At the rev-vdW-DF2 level, Cr4TiC5 [R-3m, rhombohedral] shows a D(E) averaged from about 0.2 eV below to about 0.2 eV above EF of 0.808 states/eV per atom, a spin polarization around the Fermi energy of 40.13 % and a largest local spin magnetic moment μ_spin of 1.349 μ_B. According to r2SCAN meta-GGA, palladium silicide [P-62m, hexagonal] ((0001) plane strained biaxially by -2%) has a D(E) averaged from about 0.2 eV below to about 0.2 eV above EF of 0.218 states/eV per atom, an energy difference ΔE with respect to the unstrained lattice of 6.198 meV per atom and a mean in-plane stress σ∥ (positive = tensile) of -3.206 GPa. At the WC level, AlFeSc2O6 [C2/m, monoclinic] shows a D(E) averaged from about 0.2 eV below to about 0.2 eV above EF of 0.260 states/eV per atom and a spin polarization around the Fermi energy of -64.20 %. According to vdW-DF-C09, InAg [Imma, orthorhombic] has a D(E) averaged from about 0.2 eV below to about 0.2 eV above EF of 0.327 states/eV per atom and an average Fermi velocity of 10.68 10⁵ m/s.